Simulation summary

monoclinic Sb4As3Br3 in C2/m, two-dimensional crystal, 1-layer by PBE+D3(BJ) → energy of formation -0.2 eV per atom
triclinic K2Li8TaNbO10 in P1 by PBEsol → energy of formation -2.3 eV per atom
monoclinic YNbSe4 in P2/m, two-dimensional crystal, 1-layer by PBE+D3(BJ) → energy of formation -1.0 eV per atom
tetragonal SrAl3Ga in I-4m2 by rev-vdW-DF2 (remark: doubtful: it includes the strain energy of another functional's geometry) → energy of formation -0.3 eV per atom
monoclinic BNT (NaBiTi2O6) in C2/m by SevenNet-l3i5 (machine-learned potential) → energy of formation -2.4 eV per atom
rhombohedral AlInO3 in R3c by SevenNet-l3i5+D3(BJ) (machine-learned potential) → energy of formation -2.3 eV per atom
monoclinic Sc4AlInN6 in C2/m by PW91 (remark: doubtful: it includes the strain energy of another functional's geometry) → energy of formation -1.6 eV per atom
orthorhombic ZrV2W3Si3 in Amm2 by PBEsol → energy of formation -0.4 eV per atom